* Ni(100) + 12.5 H/nm² (adsorbed on the bare surface), 0.96 nm² supercell: r2SCAN+rVV10 (remark: from a provisional projection) mean H-Ni ICOHP (added H bonded to 4 Ni) -1.18 eV, mean H-Ni bond order ICOBI (added H bonded to 4 Ni) 0.16